First-principles data

Task: estimate the DFT-HSE06 result for a near-interface Si dangling bond with one Ge and two Si back-bonds at SiO$_{2}$-covered Si$_{0.75}$Ge$_{0.25}$(110) strained to Si (0.8 Å into the Si0.75Ge0.25 from interface 2, total charge 0, reaction: Si• + H2O → Si-OH + H) (remark: one path at one site in one model; the bonds that change differ from those named; the released atom ends up bonded, not free; an end point may not be fully relaxed; not checked against measurements).
Answer: energy at the top of the minimum-energy path relative to the unreacted neutral dangling bond and isolated H$_{2}$O 1.17 eV and energy change from the isolated neutral dangling bond and gaseous H$_{2}$O to the final state 0.76 eV

Q: What does r²SCAN on HSE06 geometries give for a Li–S defect pair (Li$_{\mathrm{Ga}}$–S$_{\mathrm{O}}$) in monoclinic Ga$_{2}$O$_{3}$ (charge -1, spin 1/2, on the Ga site with 4 O at a mean 1.84 Å and the O site with 3 Ga at a mean 1.91 Å, about Cs symmetry, nucleus: Ga with 4 O at 1.83 to 1.87 Å, 3.29 Å from the atom with the most spin, mean of 2 alike) (remark: this charge is never the stable one)?
A: The ⁶⁹Ga quadrupole coupling constant is 17.1 MHz and the net unpaired spin inside the atomic Voronoi polyhedron is 0.001 electrons.

Task: estimate the r²SCAN on HSE06 geometries result for B on Al's site next to interstitial N in wurtzite AlN [P63mc] (charge +1, spin 1, about Cs symmetry, nucleus: N with 1 B at 1.61 Å and 3 Al at 1.90 to 1.96 Å, 2.45 Å from the atom with the most spin, mean of 2 alike) (remark: the ground state is unsure; in a test radical the isotropic part was over 25% off the all-electron value).
Answer: isotropic part of the nitrogen-14 hyperfine tensor 5.47 MHz and ¹⁴N dipolar HFCC A$_{dip}$ (A∥ = A$_{iso}$ + 2A_dip) 1.36 MHz

Task: estimate the r²SCAN+rVV10 result for TiO$_{2}$-terminated tetragonal SrTiO$_{3}$ (001), originally clean, after adsorbing 5.0 HCl per square nanometre (1.21 nm² cell) (remark: a rebuilt layer, which a real surface needn't reach; from a provisional projection).
Answer: average Cl–Ti ICOHP of added Cl bonded to 1 Ti -3.94 eV and mean BO(Cl–Ti) by ICOBI, added Cl bonded to 1 Ti 0.75

Task: estimate the r²SCAN ΔSCF result for a P self-interstitial (P$_{\mathrm{i}}$) in indium phosphide (InP) (charge +3, atom: In with 4 P at 2.54 to 2.83 Å, 5.2 Å from the defect) (remark: such values missed their lab check, which had only other elements; one k-point can split like atoms by about 0.3 eV).
Answer: initial-state term of ΔE$_{B}$(In 3d) (defective minus perfect crystal) 0.87 eV

Task: estimate the r²SCAN + Kubo-Greenwood on PBEsol geometries result for randomly distributed F_N substitutional defects in hafnium nitride (HfN) [Fm$\bar{3}$m] (12.0 per 100 lattice sites, or 24% of the N sites, atoms at rest, averaged over directions) (remark: the lattice partly rebuilt itself on relaxing; a cell changed shape, which a film might not allow).
Answer: residual (zero-temperature) resistivity 165 μΩ cm and concentration-normalised residual resistivity of the defects 14 μΩ cm per % of sites

Task: estimate the r²SCAN-D4//ωB97X-D3(BJ) result for the gas-phase ion-pair formation e⁻ + SiI(NMe2)2 → SiI(NMe2)⁻ + NMe2⁺ (rearranged) + e⁻ (remark: not checked against measurements).
Answer: thermochemical onset at 0 K 7.21 eV

Q: What does optB88-vdW//rev-vdW-DF2 give for Al(CH$_{3}$)$_{2}$Cl* on Rh(100) (remark: the same calculation in rev-vdW-DF2 missed its lab check; some starts fell apart, so it may be short-lived)?
A: The adsorption energy E$_{ads}$ (negative = bound) is -2.15 eV and the formation energy relative to Al(s), CH$_{4}$(g), HCl(g) and H$_{2}$(g) is -2.22 eV.

Task: estimate the DFT-HSE06 result for an O atom (bonded to 1 Ga at 1.86 Å, 2 Zn at 1.99 to 2.11 Å and 1 Hf at 2.31 Å; 2.9 Å from the defect's centre; 0.8 Å into the amorphous InGaZn4O7 from the interface) at an O vacancy with 2 N in place of 2 O beside it (charge +2; 0.8 Å into the amorphous InGaZn4O7 from the interface) in a stack of amorphous HfO$_{2}$ on an amorphous InGaZn$_{4}$O$_{7}$ substrate (remark: one small model of the interface; includes a wider rearrangement of the stack; atoms move off their sites).
Answer: ground-state O partial charge from intrinsic atomic orbitals -1.07 e

Q: What does r²SCAN+rVV10 give for the band of the rock of SiH3 bonded to Si (mixed with the motion of the slab's own bonds; 4 modes per cell) at the reacting site after the step Si2H6(g) → SiH3* + SiH3* (at the two atoms of one dimer (bare Si and bare Si)) on otherwise H-covered Si0.75Ge0.25(001)-2×1 (2.4 nm² cell) (remark: the product may have lower forms)?
A: The weight of the assigned motion in the band is 79 %.

Task: estimate the DFT-r2SCAN result for an Y–H defect pair (Y$_{\mathrm{Ge}}$–H$_{\mathrm{i}}$) in alpha-quartz GeO$_{2}$ (charge 0, C1 symmetry, local vibrational mode: the 2nd highest of 4, a bend or wag of H across its bond to O).
Answer: vibrational frequency in the harmonic approximation 1135 1/cm, harmonic wavenumber for a supercell of 72 lattice sites with single-k-point sampling 1155 1/cm and ω$_{harm}$ (¹⁶O→¹⁸O, one O at 0.98 Å from defect H) 1131 1/cm

Task: estimate the ωB97M-V//r²SCAN+rVV10 result for the etch step (*Si)2(*SiF)GeF + HF(g) → (*Si)2GeF2 + *SiHF (HF breaking the Ge-Si dimer bond; Ge in place of the reacting Si atom) on silicon (100)-(2×1) with a single fluorine on each dimer atom (1.18 nm² cell) (remark: not checked against measurements).
Answer: E$_{ads}$ before reaction (negative = bound) -0.56 eV